According to r2SCAN, Zn substituted at the Ir position in non-crystalline Ir45Ta55 (avg. over sites) (remark: this method missed its lab check; a learned potential made the glass; only 2 sites gave a value; sites were chosen for an easy hop of the host's atom) has a ΔQ relative to Ir self-diffusion (ΔEm − Eb, vacancy mechanism, Eb > 0 for attraction) of -0.02 eV.
At the r2SCAN level, Ag substituted at the Ir position in non-crystalline Ir45Ta55 (avg. over sites) (remark: this method missed its lab check; a learned potential made the glass; only 2 sites gave a value; sites were chosen for an easy hop of the host's atom) shows a ΔQ relative to Ir self-diffusion (ΔEm − Eb, vacancy mechanism, Eb > 0 for attraction) of -0.36 eV.